Computed values

1. strontium tin telluride (SrSn$_{4}$Te$_{5}$) [Immm, #71]: r2SCAN+SOC (remark: The undoped crystal's own electrons and holes change the coefficient by 10 μV/K or more up to 10¹⁸ per cm³ at 600 K and up to 10¹⁹ at 900 K, and the second set's often at heavier doping and lower temperature too. Those values hang on the gap, and on giving electrons and holes the same relaxation time. r2SCAN usually makes a gap too narrow. HSE06 gives these bands a gap of 0.48 eV) undoped Seebeck coefficient (b, 300 K) 33 μV/K, undoped Seebeck coefficient (b, 600 K) -27 μV/K, undoped Seebeck coefficient (b, 900 K) -38 μV/K
2. SbAsS$_{3}$ [Pnma, #62]: HSE06+SOC undoped Seebeck coefficient (a, 900 K) -115 μV/K
3. Sr2MgBi2 [Cmc21]: r2SCAN+SOC (remark: The undoped crystal's own electrons and holes change the coefficient by 10 μV/K or more up to 10¹⁸ per cm³ at 600 K and up to 10¹⁹ at 900 K, and the second set's often at heavier doping and lower temperature too. Those values hang on the gap, and on giving electrons and holes the same relaxation time. r2SCAN usually makes a gap too narrow. HSE06 gives these bands a gap of 0.47 eV) undoped Seebeck coefficient (300 K) -218 μV/K
4. Ge7Si25 [P1]: HSE06+SOC undoped Seebeck coefficient (second, 900 K) -24 μV/K
5. Cu9SbAs2S12 [I-42m]: r2SCAN+SOC (remark: The undoped crystal's own electrons and holes change the coefficient by 10 μV/K or more up to 10²⁰ per cm³ at 300 K, up to 10²⁰ at 600 K and up to 10²¹ at 900 K, and the second set's often at heavier doping and lower temperature too. Those values hang on the overlap, and on giving electrons and holes the same relaxation time. r2SCAN can close a real gap. HSE06 gives these bands a gap of 0.62 eV) undoped Seebeck coefficient (a, 600 K) 6 μV/K, undoped Seebeck coefficient (a, 900 K) 4 μV/K
6. ordered Sb$_{2}$Se$_{1.5}$S$_{1.5}$ [Pmc2$_{1}$, #26]: HSE06+SOC undoped Seebeck coefficient (c, 900 K) 22 μV/K
7. Bi6GeTe10 [R-3m]: r2SCAN+SOC (remark: The undoped crystal's own electrons and holes change the coefficient by 10 μV/K or more up to 10¹⁹ per cm³ at 300 K, up to 10²⁰ at 600 K and up to 10²⁰ at 900 K, and the second set's often at heavier doping and lower temperature too. Those values, of which some even have their sign reversed, hang on the gap, and on giving electrons and holes the same relaxation time. r2SCAN usually makes a gap too narrow. HSE06 gives these bands a gap of 0.02 eV) undoped Seebeck coefficient (c, 300 K) 304 μV/K, undoped Seebeck coefficient (c, 600 K) 268 μV/K
8. palladium diphosphide [C2/c, #15]: HSE06+SOC undoped Seebeck coefficient (best conducting, 600 K) -599 μV/K, undoped Seebeck coefficient (best conducting, 900 K) -361 μV/K, undoped Seebeck coefficient (second, 600 K) -487 μV/K, undoped Seebeck coefficient (second, 900 K) -346 μV/K, undoped Seebeck coefficient (third, 600 K) 659 μV/K, undoped Seebeck coefficient (third, 900 K) 388 μV/K
9. thallium neodymium selenide (TlNdSe$_{2}$) [R$\bar{3}$m, #166]: HSE06 undoped Seebeck coefficient (a, 900 K) 28 μV/K
10. lanthanum copper oxyselenide [P4/nmm, #129]: r2SCAN+SOC undoped Seebeck coefficient (c, 900 K) -284 μV/K
11. 6R-calcium digermanide [R$\bar{3}$m, #166]: r2SCAN+SOC (remark: The undoped crystal's own electrons and holes change the coefficient by 10 μV/K or more up to 10²⁰ per cm³ at 300 K, up to 10²⁰ at 600 K and up to 10²⁰ at 900 K, and the second set's often at heavier doping and lower temperature too. Those values, of which some even have their sign reversed, hang on the overlap, and on giving electrons and holes the same relaxation time. r2SCAN can close a real gap. HSE06 gives these bands no gap) undoped Seebeck coefficient (c, 600 K) -1 μV/K, undoped Seebeck coefficient (c, 900 K) 5 μV/K
12. Y3SbO3 [C2/m]: HSE06+SOC undoped Seebeck coefficient (second, 600 K) -22 μV/K
13. HgCuAgSiS$_{4}$ [I$\bar{4}$, #82]: HSE06+SOC undoped Seebeck coefficient (900 K) -565 μV/K
14. MoTe$_{4}$Br [P$\bar{1}$, #2]: HSE06+SOC undoped Seebeck coefficient (third, 600 K) 19 μV/K
15. aluminum monoselenide [P6$_{3}$/mmc, #194]: HSE06+SOC undoped Seebeck coefficient (900 K) -119 μV/K
16. Ge2Sb2S5 [P-3m1]: HSE06+SOC undoped Seebeck coefficient (a, 300 K) -9 μV/K, undoped Seebeck coefficient (c, 900 K) -25 μV/K